Sc$_{2}$AlGaN$_{4}$ in Pmmm, No. 47 by GGA-PBEsol (remark: without LO-TO splitting) => highest optical phonon frequency at Γ 699 cm-1
ScTlMo$_{2}$O$_{8}$ in P-3m1, No. 164, +2.4% uniaxial deformation along [0001] by GGA-PBEsol => lattice parameter a 5.790 Å, unit-cell parameter c 7.523 Å, crystallographic density D$_{x}$ 4.328 g/cm^3, average nearest-neighbor distance 1.890 Å, shortest Mo–neighbor distance in the first coordination shell 1.727 Å, first-shell Mo bond distance (max.) 1.782 Å
GaS, two-dimensional crystal, in the GaSe lattice by HSE06@PBE => theoretical minimum direct band gap 2.204 eV
Cd$_{5}$Zn$_{2}$O$_{7}$ in C2/m, No. 12 by GGA-PBEsol => electronic DOS in a window of about ±0.4 eV centered on the Fermi energy 0.263 states/eV per atom
CeNiSi$_{2}$ in Cmcm, No. 63, -1% (001) biaxial strain by MACE-MPA-0 (machine-learned potential) => atomic volume 17 Å3/atom
zinc-blende SiGe in F-43m, -1% uniaxial strain along [111] by Tersoff (force field) => energy relative to the unstrained structure 1.104 meV per atom, tension-positive uniaxial stress -1.665 GPa
Ba$_{2}$ScTaO$_{6}$ in Pmm2, No. 25 by GGA-PBEsol (remark: doubtful) => conduction-band effective mass 0.48 m0
NbMo in Pm-3m, No. 221 by GGA-PBE => atomic volume 17 Å3/atom